| Compound | Symmetry | Method | Plasma frequency [eV] | Rms Fermi velocity [×10⁵ m/s] | Resistivity times mean free path [×10⁻¹⁶ Ω m²] | Lowest plasma frequency [eV] | Highest plasma frequency [eV] | Resistivity times mean free path along best axis [×10⁻¹⁶ Ω m²] |
|---|---|---|---|---|---|---|---|---|
| Ag₄Al₇ | C2/m, No. 12 | r2SCAN | 6.65 | 9.58 | 11.6 | 6.21 | 7.08 | 10.1 |
| C14 Laves phase CaCd₂ | - | r2SCAN | 4.28 | 6.54 | 19.2 | 4.23 | 4.30 | 19.0 |
| Fe3Pd6Al | P21/m | r2SCAN | 4.20 | 4.71 | 17.1 | 3.47 | 4.59 | 14.3 |
| BaCu2GaSn | P4/nmm | r2SCAN | 4.27 | 5.49 | 18.4 | 1.86 | 5.06 | 13.6 |
| Ba₂RhAgIn₆ | P3̄m1, No. 164 | r2SCAN | 3.80 | 5.14 | 18.5 | 3.17 | 4.07 | 16.8 |
| Zr₅In | P6̄2m, No. 189 | r2SCAN | 2.50 | 2.82 | 22.8 | 2.34 | 2.79 | 19.7 |
| Y3Al11 | Immm | r2SCAN | 4.00 | 6.47 | 21.6 | 3.74 | 4.28 | 18.6 |
| CrCoRu | P2₁/m, No. 11 | r2SCAN | 4.34 | 3.37 | 9.44 | 3.82 | 5.12 | 7.10 |